First-principles data

formula  symmetry  system  method  result
wurtzite HgS  -  -  PBE  wavenumber of the lowest-lying optical phonon at the Brillouin zone centre (negative if imaginary) 25.44 cm^-1
Cd5S4Se  Imm2  +2.4% axial strain in the [001] direction  PBEsol  distance from Se to its farthest first-shell neighbor 2.630 angstrom; mean lateral strain ε_lat -1.009 %